First-principles data

Compound, Space group, Case, Theory, Result
Mg4AsBr3Cl2, No. 157, "Se on the Br site, 1 of 9 replaced", DFT (r2SCAN), net spin magnetisation per cell 0.999 μ_B; maximum local spin moment 0.287 μ_B
CaCdSn2O6, R3, -, DFT (PBEsol), cell volume per atom 13.6 Å3/atom
Cu2GaAlO4, Pnnm, -, MACE-MPA-0+D3(BJ) (machine-learned potential), cell volume per atom 10.6 Å3/atom
Al2BN3, -, 2D sheet, DFT (PBEsol), average nearest-neighbour interatomic distance 1.578 Å; distance between the outermost atomic planes 0.000 Å; lattice parameter along the a axis 5.047 Å; mean nearest-neighbour (NN) distance of boron for a coordination number of 3 1.467 Å; mean nearest-neighbour (NN) distance of aluminum for a coordination number of 3 1.800 Å